| compound | space group | functional | remark | result |
|---|---|---|---|---|
| TiSi2GeO8 | P-1 | mBJ | doubtful | CBM effective mass 3.17 m0 |
| potassium barium bismuth oxide (KBa4Bi3O) | I4/mcm | SevenNet-0 (machine-learned potential) | - | bulk elastic modulus 23 GPa |